Crystal & Symmetry & Case & Method & Remark & Substitutional energy [eV] \\
\hline
Mg3Ru3Ga2B & P31m & indium replacing gallium, 1 in 6 & BEEF-vdW & doubtful: it includes the strain energy of another functional's geometry & 1.08 \\
Sc8P3S4O & R-3m & Se substituting for P, 1 in 6 & HSE06 & - & 0.29 \\
SrSc2Te4 & P2_1/m & barium replacing strontium, 1 in 4 & r2SCAN+rVV10+SOC & doubtful: it includes the strain energy of another functional's geometry & -0.21 \\
Sc2ZnAl3 & R-3m & hafnium replacing scandium, 1 in 8 & HSE06 & - & 0.21 \\
AlB2-type ZrB2 & P6/mmm & tungsten replacing zirconium, 1 in 8 & HSE06 & - & 2.95 \\
InGaPSb & I2_12_12_1 & sulfur replacing phosphorus, 1 in 8 & HSE06 & doubtful: it includes the strain energy of another functional's geometry & 0.47 \\
Ni3ZnSi2 & P6/mmm & aluminum replacing nickel, 1 in 18 & SevenNet-0 (machine-learned potential) & - & 0.33 \\
B2 CoAl & Pm-3m & Cd substituting for Al, 1 in 16 & PET-MAD-S 1.6 (machine-learned potential) & - & 2.78 \\
TiSe & P-6m2 & sulfur replacing selenium, 1 in 18 & PET-OMat-S (machine-learned potential) & - & -0.57 \\
Hf2Ge & I4/mcm & potassium replacing hafnium, 1 in 16 & HSE06 & - & 5.71 \\
Sn4GeSi7 & P1 & gallium replacing tin (site 2 of 4), 1 in 12 & MACE-MPA-0 (machine-learned potential) & - & -0.35 \\
orthorhombic MgSiN2 & Pna21 & Mn substituting for Mg, 1 in 8 & PBEsol & - & 2.24 \\
CsLiHgTe2 & I-4m2 & gold replacing mercury, 1 in 5 & BLYP & doubtful: it includes the strain energy of another functional's geometry & 1.35 \\
Sr2AuZn5 & P2_1/m & lithium replacing gold, 1 in 4 & HSE06 & doubtful: it includes the strain energy of another functional's geometry & 1.35 \\
Mo2V2S7Se & P3m1 & chromium replacing molybdenum (site 1 of 2), 1 in 6 & r2SCAN+D3(BJ) & doubtful: it includes the strain energy of another functional's geometry & 1.16 \\
V3Ni4Si4 & Immm & germanium replacing silicon (8-fold site), 1 in 12 & r2SCAN & doubtful: it includes the strain energy of another functional's geometry & 0.23 \\
Sr2SnO4 & P42/ncm & Ti substituting for Sn, 1 in 4 & r2SCAN+rVV10 & - & -4.73 \\
Sr2Zn3InAl4 & C222 & nickel replacing zinc (4-fold site), 1 in 9 & PBEsol & - & -0.06 \\
Hf3Si3N8 & C2 & In substituting for Si (site 2 of 2), 1 in 6 & MACE-MPA-0 (machine-learned potential) & - & 1.52 \\
TiMoSTe3 & P3m1 & V substituting for Ti, 1 in 4 & vdW-DF-cx & doubtful: it includes the strain energy of another functional's geometry & 1.18 \\
Ta5Cu4Ge4 & P-1 & niobium replacing tantalum (11-fold site), 1 in 10 & r2SCAN-L & doubtful: it includes the strain energy of another functional's geometry & -0.35 \\
Al3B5P5As3 & P3m1 & mercury replacing aluminum (site 2 of 3), 1 in 9 & LDA & doubtful: it includes the strain energy of another functional's geometry & 1.50 \\
SrFe2In3 & Cmcm & copper replacing iron, 1 in 8 & WC & not the ground state; doubtful: it includes the strain energy of another functional's geometry & -0.60 \\
Pt3Al & Pm-3m & Pb substituting for Al, 1 in 8 & PBEsol & - & 2.63 \\
Ag4CdGe2S7 & Cc & tin replacing germanium (site 2 of 2), 1 in 4 & LDA & doubtful: it includes the strain energy of another functional's geometry & 0.12 \\
2H-InAs & - & silicon replacing indium, 1 in 18 & SOGGA & doubtful: it includes the strain energy of another functional's geometry & 0.81 \\
Ta2PdSe6 & C2/m & P substituting for Se (site 2 of 3), 1 in 18 & PET-OMat-S (machine-learned potential) & doubtful: it includes the strain energy of another functional's geometry & 1.25 \\
Mg2VRh5B2 & P4/mbm & Ta substituting for V, 1 in 4 & AM05 & doubtful: it includes the strain energy of another functional's geometry & -0.23 \\
L12 Ni3Sn & - & tungsten replacing tin, 1 in 8 & r2SCAN & doubtful & 0.12 \\
cubic Hf3N4 & I-43d & rhodium replacing hafnium, 1 in 12 & HSE06 & - & 7.14 \\
chalcopyrite MgSiP2 & - & beryllium replacing magnesium, 1 in 10 & HSE06 & doubtful: it includes the strain energy of another functional's geometry & 0.89 \\
W3Mo3Pt2 & P4mm & palladium replacing platinum (next to 4 Mo and 8 W), 1 in 8 & r2SCAN+SOC & - & 0.93 \\